{"compound": "free-standing HfO₂ slab (parent phase: polar orthorhombic Pca21, orientation: (100), cation layers: 6)", "system": "polar c axis, 1×2 cell, bare, Zr-doped with 1 Zr replacing Hf per 51 Å² cell, dopants in the second cation layer", "method": "one-shot HSE06 on r2SCAN+rVV10 orbitals and geometries", "remark": "the same calculation in r2SCAN+rVV10 missed its lab check", "segregation energy from the film's middle (negative if favorable) [eV per Zr]": -0.008}